Computed values

PBE run on BiGaO3 in I4/mcm, on the lattice of LuGaO3 finished: ⟨dNN⟩ = 2.016 Å, mean distance between the bismuth site and the 4 closest atoms = 2.394 Å
r2SCAN run on PbZrBr6, sheet, +3% in-plane biaxial strain finished: ⟨dNN⟩ = 2.699 Å, thickness between the outermost atoms = 3.073 Å, shortest center-to-vertex distance in the Pb coordination polyhedron = 3.048 Å, maximum distance from Pb to its first-shell neighbors = 3.048 Å
r2SCAN run on ordered In0.625Al0.375N in C2/m, under biaxial strain of +1% in the (010) plane, other dimensions fixed finished: ⟨dNN⟩ = 2.178 Å, shortest center-to-vertex distance in the N coordination polyhedron = 2.121 Å, maximum distance from N to its first-shell neighbors = 2.356 Å
PBEsol run on IrCo7 in P-6m2, under biaxial strain of +3% in the (0001) plane, other dimensions fixed finished: ⟨dNN⟩ = 2.477 Å, shortest center-to-vertex distance in the Ir coordination polyhedron = 2.606 Å, maximum distance from Ir to its first-shell neighbors = 2.610 Å
PBEsol run on ordered ZnSe0.5S0.5 in P3m1, ε = +2% along [11-20], all other strain components zero finished: ⟨dNN⟩ = 2.370 Å, shortest center-to-vertex distance in the Zn coordination polyhedron = 2.330 Å, maximum distance from Zn to its first-shell neighbors = 2.457 Å
PBE run on B2 CoAl in Pm-3m, constrained to the CoFe lattice finished: ⟨dNN⟩ = 2.461 Å, mean distance between the aluminum site and the 8 closest atoms = 2.461 Å
PBE run on Pb3CdS4 in R-3m, +3% biaxial strain in the (0001) plane, other dimensions held finished: ⟨dNN⟩ = 2.976 Å, shortest center-to-vertex distance in the Pb coordination polyhedron = 3.038 Å, maximum distance from Pb to its first-shell neighbors = 3.052 Å
PBE+D3(BJ) run on Se in P3121, +2% biaxial strain in the (0001) plane, other dimensions held finished: ⟨dNN⟩ = 2.438 Å, shortest center-to-vertex distance in the Se coordination polyhedron = 2.438 Å, maximum distance from Se to its first-shell neighbors = 2.438 Å
r2SCAN run on In3Al3N5P in P3m1, constrained to the Ga3Al3N5P lattice finished: ⟨dNN⟩ = 1.909 Å, mean radius of the first coordination shell around the indium site = 2.035 Å
PBEsol run on HfTa2NbC4 in R3m, constrained to the HfTa2VC4 lattice finished: ⟨dNN⟩ = 2.196 Å, mean distance between the niobium site and the 6 closest atoms = 2.197 Å
PBE run on La2ScFeO6 in P-6m2, constrained to the La2ScAlO6 lattice finished: ⟨dNN⟩ = 2.074 Å, mean distance between the iron site and the 2 closest atoms = 1.842 Å
r2SCAN run on TiNbCu2 in P4mm, on the lattice of TiMoCu2 finished: ⟨dNN⟩ = 2.555 Å, mean distance between the niobium site and the 14 closest atoms = 2.849 Å
PBE+D3(BJ) run on AlP2N3 in P3m1, constrained to the AlB2N3 lattice finished: ⟨dNN⟩ = 1.746 Å, mean distance between the phosphorus site and the 3 closest atoms = 1.717 Å
PBE run on MnCuTe2 in P-3m1, on the lattice of MnFeTe2 finished: ⟨dNN⟩ = 2.694 Å, mean distance between the copper site and the 8 closest atoms = 2.726 Å
PBE run on Ni2Si3 in P-3m1, constrained to the Pt2Si3 lattice finished: ⟨dNN⟩ = 2.480 Å, mean distance between the nickel site and the 7 closest atoms = 2.539 Å
PBE run on Nb6PtPd in P4/mmm, constrained to the V6PtPd lattice finished: ⟨dNN⟩ = 2.626 Å, mean distance between the niobium site and the 14 closest atoms = 2.802 Å